Computed values

Calculations on WMoSe4 in Pmmn, orthorhombic with optB88-vdW (remark: doubtful) yield an electron effective mass of 0.72 mₑ. With DFT-PBEsol, we obtain for Ga3AlN3As in P3m1 a cell parameter a of 3.313 Å and a c-axis lattice parameter of 11.32 Å. Calculations on GaAlO3 in R-3c with DFT-PBE yield a formation energy per atom of -2.33 eV per atom. With DFT-PBE, we obtain for the (110) surface of B2 PtAl in Pm-3m (4.3 Å film) (remark: doubtful: it includes the strain energy of another functional's geometry) a specific surface energy of 1.04 J/m². With MACE-MPA-0 (machine-learned potential), we obtain for MgCdZnO3 in P3m1 a shear modulus (VRH average) of 32.48 GPa, an E_Hill of 87.83 GPa, a single-crystal elastic constant C11 of 150.8 GPa, a single-crystal elastic constant C12 of 69.62 GPa, a single-crystal elastic constant C13 of 66.41 GPa and a single-crystal elastic constant C33 of 188.3 GPa. Calculations on silver incorporated on the cadmium sublattice (AgCd) (next to 4 Se) in Cd5Se4Te in Cm, monoclinic (1 of 15 replaced) with vdW-DF-cx (remark: doubtful: it includes the strain energy of another functional's geometry) yield a ΔE_sub of 1.80 eV. Calculations on a two-dimensional (2D) nanosheet of Bi2Sb2SeTe5 in C2/m, monoclinic (2-layer) with PET-MAD-S 1.6+D3(BJ) (machine-learned potential) yield a cleaving energy of 0.35 J/m². Calculations on a slab model of the (001) surface of Co2GaAs (~9 Å thick, indexed on the ordered crystal's axes, outermost Co replaced by Pt) with DFT-PBEsol (remark: doubtful) yield a computed bandgap of 0.00 eV. With SCAN, we obtain for HfZrTiWSi8 in P2, monoclinic a DOS near EF (about ±0.4 eV) of 0.289 states/eV per atom. With DFT-PBE, we obtain for a neutral oxygen vacancy (VO) in Ba2CuO2Br in R-3m, rhombohedral (24-atom supercell, elemental reference states) (remark: doubtful: it includes the strain energy of another functional's geometry) an energy of formation of 4.71 eV. With DFT-PBEsol, we obtain for a (10-10)-oriented wurtzite InAs surface (thickness t = 7.5 Å) a CBM depth below vacuum of 4.12 eV. When InAs (zincblende, F-43m) is measured, the electron affinity is 4.92 eV (298 K). With r2SCAN+D3(BJ), we obtain for a two-dimensional (2D) nanosheet of HfZr2Se6 in R-3, rhombohedral (1L nanosheet) a hole effective mass (harmonic mean over directions) of 0.199 mₑ.